DFT results

We ran HSE06-D3(BJ)//r2SCAN+rVV10 on the reaction NH2* + MeSH → SMe* + NH3 (MeSH = methanethiol) on amorphous Si3N4 with 4.3×10¹⁴ cm⁻² NH2 and 4.3×10¹⁴ cm⁻² NH (1.16 nm² supercell) (remark: r2SCAN+rVV10 missed its lab check on barriers; its edge-sharing tetrahedra may be unusually reactive; one patch of a glass that a learned potential made; the slab has a lower form) and found that its activation energy from the adsorbed state is 1.10 eV and its ΔE‡ relative to the separated reactants is 0.39 eV.
When the etch step (*O)3SiBr + HCl(g) → (*O)3SiCl + HBr(g) (HCl replacing Br) on α-cristobalite SiO2(101) with 4.9 single silanols per nm² (1.63 nm² cell) is calculated with HSE06-D3(BJ)//r2SCAN+rVV10 with a CCSD(T) cluster correction (remark: r2SCAN+rVV10 missed its lab check on barriers), the activation barrier relative to the adsorbed reactants is 2.37 eV, the saddle-point energy relative to the separated-reactant asymptote is 1.91 eV and the reverse activation energy relative to the adsorbed products is 2.25 eV.
We ran ωB97M-V//r2SCAN+rVV10 on the etch step (*Si)SiF3 + HF(g) + HF(g) → *SiH + HF(g) + SiF4(g) (HF breaking the last Si-Si back bond, with a second HF as the proton's relay; once the site has reacted with 2 HF) on Si(111) covered by 1 ML H (one per top Si atom) (1.15 nm² surface cell) (remark: r2SCAN+rVV10 missed its lab check on barriers) and found that its activation barrier relative to the adsorbed state is 1.88 eV, its saddle-point energy relative to the separated reactants is 1.27 eV and its reverse barrier from an intermediate is 3.49 eV.
When the reaction SiH4(g) → SiH3* + H* (dissociative adsorption) at the two atoms of one dimer (bare Si and bare Si) on clean Si0.5Ge0.5(001)-(2×1) (2.46 nm² surface cell) is calculated with RPBE//r2SCAN+rVV10 (remark: r2SCAN+rVV10 missed its lab check on barriers; one random arrangement of the alloy), the activation barrier relative to the adsorbed state is 0.27 eV, the ΔE_TS with reactants at infinite separation as reference is 0.38 eV, the barrier for the reverse reaction is 1.98 eV and the overall activation energy, largest rise from any state to a later one is 0.38 eV.
We ran HSE06-D3(BJ)//r2SCAN+rVV10 on the reaction GeH4(g) → GeH3* + H* (dissociative adsorption) at the two atoms of one dimer (bare Ge and bare Ge) on clean Ge0.875Sn0.125(001)-(2×1), coherently strained to the Ge lattice constant (−1.9%) (2.56 nm² surface cell) (remark: r2SCAN+rVV10 missed its lab check on barriers; one random arrangement of the alloy) and found that its activation barrier relative to the adsorbed state is 0.71 eV, its ΔE_TS with reactants at infinite separation as reference is 0.23 eV, its barrier for the reverse reaction is 1.93 eV and its overall activation energy, largest rise from any state to a later one is 0.71 eV.